First-principles data

HSE gives Cs2UO2Cl4 in C2/m (+4.5% biaxial strain in the (010) plane, other dimensions held) a calculated band gap of 4.26 eV.
GW (G₀W₀@HSE06) gives CsYHgSe3 in Cmcm, #63 (+1.5% uniaxial strain parallel to [010]) a calculated band gap of 2.76 eV. In the lab, unstrained CsYHgSe3 (orthorhombic, Cmcm) shows a band gap of 2.54 eV (single crystal, (001) face, measured on (001) crystal face).
r²SCAN predicts that wurtz-kesterite Ag2ZnSiS4 (+3% uniaxial strain parallel to [010]) has a calculated band gap of 2.22 eV. Experimentally, unstrained Ag2ZnSiS4 (Pc) has an optical gap of 3.28 eV.
r2SCANh predicts that Ca6SnSiO2 in P4/mmm (-1.2% biaxial strain in the (110) plane) has a calculated band gap of 0.43 eV.